{"compound": "cubic In3AlAs4", "space_group": "P-43m", "system": "Ti_i, an ordered alloy, in the growth that favours it most, with chemical potentials relative to the elements of -1.46 eV for Ti", "method": "r2SCAN+rVV10 with HSE06 band edges", "remark": "a lower state may be missing; not checked against measurements", "formation energy at the VBM for charge state +3 [eV]": 0.81, "formation energy at the VBM for charge state +2 [eV]": 1.31, "formation energy at the VBM for charge state +1 [eV]": 1.99, "formation energy with the Fermi level at midgap [eV]": 2.35}
{"compound": "O vacancy near the interface of amorphous Al2O3 on the (001) surface of bixbyite In2O3", "system": "5.2 Å into the amorphous Al2O3 from interface 1, at a site bonded to 3 Al, Fermi level at the VBM of bixbyite In2O3, against O2 molecules", "method": "HISS", "remark": "one site in one model; not checked against measurements", "defect formation energy in charge state 0 [eV]": 7.31}
{"compound": "monoclinic (P21/c) ZrO2 with Y on 12.5% of the cation sites and compensating vacancies on 3.12% of the O sites, with the dopants clustered on neighbouring sites", "system": "stress-free, Zr28Y4O62 cell", "method": "r2SCAN+rVV10", "monoclinic angle β [degrees]": 98.9, "V per cation [Å^3]": 35.83}
{"compound": "monoclinic (P21/c) ZrO2 with La on 6.25% of the cation sites, compensating vacancies on 1.56% of the O sites and uncompensated vacancies on 1.56% of the O sites", "system": "stress-free, one quasi-random Zr30La2O62 cell", "method": "hybrid DFT (HSE06)", "remark": "not checked against measurements", "computed VBM–CBM gap (counting any defect levels) [eV]": 1.26}
{"compound": "one Li atom on suspended monolayer 1H-MoS2 where the two S atoms of one column are both exchanged for O", "system": "where it lands", "method": "r2SCAN+rVV10", "remark": "the spin state depends on the k-mesh", "local magnetic moment on the Li atom from Hirshfeld partitioning [Bohr magnetons]": 0.00, "total magnetisation [Bohr magnetons]": 1}
{"compound": "tetragonal NbAs", "space_group": "I41md", "system": "freestanding 1.18 nm thick membrane with (001) surface orientation, made, 8 atomic layers, unlike faces with the top one Nb-terminated, with 8.3 H atoms/nm² adsorbed in an ordered layer on the top face, 300 K, current along the less conductive in-plane <100> axis", "method": "PBEsol on rescaled r2SCAN geometries", "remark": "not checked against measurements; functionals differ widely on its moments", "conductance per unit width in the ballistic limit (Fermi energy shifted by -0.2 eV) [G₀/nm]": 5.59, "conductance per unit width in the ballistic limit (Fermi energy shifted by -0.1 eV) [G₀/nm]": 5.31, "conductance per unit width in the ballistic limit (Fermi energy shifted by +0.1 eV) [G₀/nm]": 3.73, "conductance per unit width in the ballistic limit (Fermi energy shifted by +0.2 eV) [G₀/nm]": 2.28}
{"compound": "α-quartz SiO2", "space_group": "P3221", "system": "C on Si's site next to interstitial Li, charge +1, atom: C with 4 O at 1.37 to 1.43 Å, part of the defect", "method": "HSE06 ΔSCF on r2SCAN geometries", "remark": "such values missed their lab check", "C 1s core-level binding energy shift relative to substitutional C on the Si site in charge state 0 [eV]": 1.18}
{"compound": "hcp Co", "space_group": "P63/mmc", "system": "Nb on Co's site", "method": "RPBE", "remark": "this method missed its lab check", "trace of the relaxation volume tensor [Å^3]": 6.0, "slope of the defect formation energy versus biaxial strain in the (001) plane (tensile positive) [meV/%]": -107, "strain derivative of the defect formation energy under uniaxial tension along [100] [meV/%]": -30}
{"compound": "amorphous HfO2 with 6.7 OH per 100 Å² of surface", "system": "reaction O-H* + Hf(NMe2)4 → O-Hf(NMe2)3* + HNMe2 (Hf(NMe2)4 = tetrakis(dimethylamido)hafnium) at a full inhibitor layer of bis(dimethylamino)dimethylsilane (bound by SiMe2(NMe2)2 + H* → SiC4H12N* + C2H7N; 1.7 per nm²), 1.19 nm² cell", "method": "optB88-vdW//r2SCAN+rVV10", "remark": "not checked against measurements; includes a rearrangement of the surface; one patch of a glass that a learned potential made; the top may be a constrained point on the way into the layer", "transition-state level, with the zero of energy at the separated reactants [eV]": -0.04, "TS energy on the inhibited surface relative to that on the uninhibited surface, each at its best site [eV]": 1.97}
{"compound": "M-phase (P21/c) ZrO2 (101) film with 8 layers of metal ions and vacuum on both sides", "system": "bare", "method": "r2SCAN+rVV10", "remark": "not checked against measurements", "mean Bader charge of the cations in cation layer 1, counted inward from the surface and averaged over the two faces [e]": 2.57, "mean Bader charge of the cations in cation layer 2, counted inward from the surface and averaged over the two faces [e]": 2.66, "mean Bader charge of the cations in cation layer 3, counted inward from the surface and averaged over the two faces [e]": 2.67, "mean Bader charge of the cations in cation layer 4, counted inward from the surface and averaged over the two faces [e]": 2.67}
{"compound": "clean RuAl(110)", "system": "Si atom (bonded to 2 N and 2 C) of intact adsorbed SiMe2(NMe2)2, coverage 1.00 per nm²", "method": "r2SCAN ΔSCF on r2SCAN+rVV10 geometries", "remark": "not checked against measurements; the hole is probably overscreened in this small cell", "core-level Si 2p3/2 binding-energy shift (relative to Si bonded to 2 N and 2 C in gaseous SiMe2(NMe2)2, after adding the adsorbate-free surface's work function) [eV]": 0.69, "final-state (screening) part of the Si 2p3/2 shift (relative to Si bonded to 2 N and 2 C in gaseous SiMe2(NMe2)2, after adding the adsorbate-free surface's work function) [eV]": -1.84}
{"compound": "aqueous speciation reaction [NbO(C2H3O2)(OH)2(H2O)] + H2O = [NbO(C2H3O2)(OH)3(H2O)]^- + H^+", "system": "ligand, in any protonation state: acetate", "method": "LC-ωPBE-D3(BJ)/SMD//B3LYP-D4 with no outer waters and a literature proton hydration energy", "remark": "the same calculation in ωB97M-V/SMD missed its lab check; the method's mean absolute error on like measurements is 4.1 log units", "−log Ka at 25 °C": 7.1}
{"compound": "aqueous [MoCl(OH)5]²⁻", "system": "octahedral, triplet", "method": "B3LYP-D4/C-PCM with no outer waters", "internuclear distance of the Mo–Cl bond [angstrom]": 2.519, "shortest distance from Mo to a coordinated hydroxide oxygen [angstrom]": 2.016, "largest Mo–O(hydroxido) bond distance [angstrom]": 2.046}
{"compound": "zinc-blende SiGe", "system": "Y_Si, an ordered alloy, net spin 1 μB at charge 0 and 0 μB at charge -1", "method": "HISS", "remark": "such values missed their lab check", "vertical emission energy for radiative capture of an electron by the defect in charge state 0 [eV]": 0.64, "optical ionization energy (vertical) for electron detrapping from charge -1 [eV]": 0.97, "Eem^vert (h⁺ capture, initial q = -1) [eV]": 0.38, "vertical hole photoionization energy of the defect in charge state 0 [eV]": 0.71}
{"compound": "Ag(N2) → Ag + N2 (gas phase)", "method": "CCSD(T)//ωB97X-D3(BJ)", "remark": "not checked against measurements", "0 K bond dissociation energy [eV]": 0.01}
{"compound": "first transition state in the aqueous cleavage of the Si-O bond of Si(OSiH3)2F-OSiH3 (a cluster model of SiO2) by HF with acetic acid", "system": "3 further explicit waters, etchant at 1 mol/L, its parts already together, associative path; at this point: Si-F forms", "method": "B3LYP-D4/C-PCM", "silicon–oxygen separation along the bond to the leaving group [angstrom]": 1.626, "abs(ν_imag) [cm^-1]": 134, "Si···F distance for the bond being formed [angstrom]": 2.163, "angle of the bond being formed to the leaving-group bond [degrees]": 81}
{"compound": "clean TiN(100)", "system": "tetrakis(dimethylamido)zirconium adsorbed, 1.16 nm² cell", "method": "r2SCAN+rVV10", "remark": "not checked against measurements", "energy of molecular adsorption, with negative values meaning bound [eV]": -3.19}
{"compound": "amorphous multicomponent oxide with In, Ga and Zn cations in a mole ratio of 2:2:1", "system": "O atom (bonded to 1 In and 2 Ga at 1.81 to 2.23 Å), defect-free, quenched sample 8", "method": "LAK on r2SCAN geometries", "remark": "such values missed their lab check; a learned potential made the glass", "¹⁷O quadrupolar coupling constant C_Q [MHz]": -4.69}
{"compound": "surface step CH2C(CH2)O* + O* → CH2C(CH)O* + OH* on the (111) face of copper", "method": "RPBE//rev-vdW-DF2", "ETS − EIS, with the reactants adsorbed separately as the initial state [eV]": 1.29}
{"compound": "GaP", "system": "Va_P–Va_Ga pair, charge +1, spin 1/2, about Cs symmetry, nucleus: P with 3 Ga at 2.35 Å, with the most spin", "method": "PBEsol on HSE06 geometries", "remark": "the isotropic part lacks core polarization; in a test radical the isotropic part was over 25% off the all-electron value", "³¹P isotropic hyperfine interaction a_iso [MHz]": 357, "anisotropic part of the ³¹P hyperfine tensor, (A∥ − a_iso)/2 [MHz]": 146}
{"compound": "bare Mo(110)", "system": "HfCl4 adsorbed on a full inhibitor layer of butanethiol (bound by BuSH → C4H9S* + ½ H2; 5.9 per nm²), less one molecule per cell,, 1.54 nm² cell", "method": "optB88-vdW//r2SCAN+rVV10", "remark": "not checked against measurements; it binds more strongly between the inhibitors; the adsorbed precursor has a lower state, perhaps behind a barrier", "energy of molecular adsorption, with negative values meaning bound [eV]": -0.60}
{"compound": "the aqueous cleavage of the Si-Si bond of SiH2(OH)-SiH2OH (a cluster model of silicon) by HF", "system": "3 further explicit waters, etchant at 1 mol/L, associative path", "method": "LC-ωPBE-D3(BJ)/SMD//B3LYP-D4", "remark": "this method missed its lab check", "Gibbs free energy of the product complex relative to the separated reactants at 25 °C [kJ mol⁻¹]": -102.0}
{"compound": "wurtzite CdSe", "space_group": "P63mc", "system": "P_Se", "method": "hybrid DFT (HSE06)", "remark": "spin-orbit coupling matters here, and is left out; a charge may not be stable; a lower state may be missing; not checked against measurements", "(3+/1+) level relative to the valence band maximum [eV]": 0.16, "(3+/1+) level's depth below the conduction band minimum [eV]": 1.43}
{"compound": "gas-phase reaction Sr(OtBu)2 → Sr(OtBu) + OtBu", "method": "ωB97M(2)//PBE0-D3(BJ)", "remark": "not checked against measurements", "bond dissociation enthalpy (BDE) at 298 K [kJ mol⁻¹]": 381.4}
{"compound": "amorphous multicomponent oxide with In, Ga and Zn cations in a mole ratio of 4:2:3", "system": "O atom (bonded to 1 In and 2 Ga at 1.82 to 2.39 Å), defect-free, quenched sample 4", "method": "r2SCAN with semicore states", "remark": "such values missed their lab check; a learned potential made the glass", "¹⁷O quadrupolar coupling constant C_Q [MHz]": -4.66}
{"compound": "Au", "space_group": "Fm-3m", "system": "in shear on (111) along [11-2], other stresses relaxed", "method": "DFT (r2SCAN)", "strain normal to the shear plane at 17.5% shear strain [%]": 2.4}
{"compound": "interstitial O in amorphous In-Zn oxide (In:Zn = 2:1)", "system": "at a site where it rests at charge 0 as a peroxide ion, with O bonded to In at 2.07 Å, In at 2.37 Å, and O bonded to Zn at 2.02 Å, In at 2.26 Å, In at 2.28 Å, Fermi level at the conduction band minimum, against ½O2", "method": "DFT (r2SCAN)", "remark": "a learned potential made the glass; not checked against measurements, and a related check on crystals missed; a single hole may be bound too weakly; one site in one model; includes a lasting rearrangement of the glass", "formation energy in charge state -1 [eV]": 0.01}
{"compound": "cubic BP", "system": "H_P, neutral, H relaxed off the site", "method": "DFT (r2SCAN)", "off-centre shift of hydrogen relative to the lattice site [angstrom]": 0.91}
{"compound": "amorphous indium-zinc oxide (5:1 In:Zn)", "system": "In atom (bonded to 6 O; 3.96 Å from the defect) at interstitial H (charge -1; as H on metal; nearest metals In at 1.9 Å, In at 2.0 Å, In at 2.7 Å, In at 2.9 Å and In at 3.4 Å)", "method": "DFT (r2SCAN)", "remark": "not checked against measurements; a learned potential made the glass; usually not the lowest form at this charge; includes a lasting rearrangement of the glass; without the cell's charged background, about 0.2 eV higher per unit of positive charge; with the core hole its sign may differ", "initial-state In 1s core-level binding energy shift relative to the In average in the defect-free film [eV]": -0.44, "initial-state In 1s core-level binding energy shift relative to the same atom in the defect-free structure [eV]": -0.01}
{"compound": "amorphous In-Ga-Zn oxide (In:Ga:Zn = 1:1:4)", "system": "O atom (bonded to 1 Ga and 3 Zn at 1.91 to 2.00 Å), defect-free, quenched sample 1", "method": "LAK on r2SCAN geometries", "remark": "such values missed their lab check; a learned potential made the glass", "¹⁷O quadrupolar coupling constant C_Q [MHz]": 2.06}
{"compound": "the reaction CH3CH2CHC* → CH3CHCHC* + H* on Sc/Si-terminated ScSi(010) (axes c < a < b)", "method": "optB88-vdW//rev-vdW-DF2", "remark": "not checked against measurements; the program warned about an electronic state", "reaction energy relative to isolated adsorbed species, without coadsorbate interactions [eV]": -0.07}
{"compound": "Ru", "space_group": "Fm-3m", "system": "intrinsic stacking fault on (111)", "method": "PBEsol on r2SCAN geometries", "fault energy per unit area [mJ/m²]": -586}